Simulation summary

At the r2SCAN+rVV10 level, the (01-14) surface plane of trigonal Ca3La3Bi2Te4 [P-3m1] shows a workfunction of 3.0 eV.
According to r2SCAN+rVV10, the (11-2) surface plane of triclinic HgIn6Te4 [P-1] has a workfunction of 4.1 eV.
According to r2SCAN meta-GGA, the (131) surface plane of orthorhombic LaSiSb [Cmcm] has a workfunction of 3.6 eV.
According to r2SCAN meta-GGA, the (112) surface plane of tetragonal W7N [I4/m] has a workfunction of 4.6 eV.
According to r2SCAN meta-GGA, the (10-11) surface plane of hexagonal Zr4BeB7 [P6/mmm] has a workfunction of 4.0 eV.
According to r2SCAN meta-GGA, the (112) surface plane of tetragonal ScAu3 [I4/mmm] has a workfunction of 4.4 eV.
At the r2SCAN meta-GGA level, the (110) surface plane of tetragonal Re4Al3 [I4/mmm] shows a workfunction of 4.6 eV.
According to r2SCAN+rVV10, the (100) surface plane of monoclinic TiNb2 [P21/m] has a workfunction of 3.6 eV.
At the r2SCAN+U level, the (71-2) surface of Sr2Y4Cu2Fe2O13 [C2/c] shows a workfunction of 4.9 eV.
According to r2SCAN meta-GGA, the (31-3) surface plane of monoclinic NiCu4Al5 [C2/m] (spin-paired calculation) has a workfunction of 4.7 eV.
At the r2SCAN+D4 level, the (11-26) surface plane of rhombohedral zirconium (Zr) [R-3m] shows a workfunction of 3.4 eV. As measured, Zr (P63/mmc) has a work function of 4.05 eV (thermionic).
At the r2SCAN meta-GGA level, the (0001) surface plane of trigonal VFe2Al3 [P-3m1] shows a workfunction of 4.4 eV.